Calculated properties

[PBEsol] PdZrSb2 (P4/nmm, #129): bulk modulus = 111 GPa
[PET-OMat-S (machine-learned potential)] PtCu2Ni4 (P-1, #2): bulk modulus = 188 GPa
[HSE06] Ra2TeH2 (I4/mmm): bulk modulus = 30 GPa
[PBEsol] Ca3SbBr3 (Pm-3m, #221): bulk modulus = 33 GPa
[LDA] ZnGeSbAs (I212121, #24): bulk modulus = 66 GPa
[PET-OMat-S (machine-learned potential)] TlMnAsI6 (P312, #149): bulk modulus = 13 GPa
[PBEsol] Cs2MgBr4 (I4/mmm, #139): bulk modulus = 17 GPa
[PET-OMat-S (machine-learned potential)] Pd3NiSi4 (Pm, #6): bulk modulus = 147 GPa
[MACE-MPA-0 (machine-learned potential)] Ti2MoAl (P4/mmm, #123): bulk modulus = 138 GPa
[SevenNet-l3i5 (machine-learned potential)] RbZn2BO3Cl2 (R32): bulk modulus = 30 GPa
[PBEsol] Al2B2P3Sb (R3m, #160): bulk modulus = 99 GPa
[PET-OMAD-S (machine-learned potential)] Ca4GeTeSe4 (I4/m): bulk modulus = 49 GPa
[PET-OMat-S+D3(BJ) (machine-learned potential)] Ca3HfTi2Ir3Ga3 (Imm2, #44): bulk modulus = 131 GPa
[LDA] Cs4BeAs2 (R-3m, #166): bulk modulus = 17 GPa
[SevenNet-l3i5 (machine-learned potential)] Y3CBi (P63/mmc, #194): bulk modulus = 60 GPa
[PET-OMAD-S (machine-learned potential)] Rh8Al (I4/mmm): bulk modulus = 253 GPa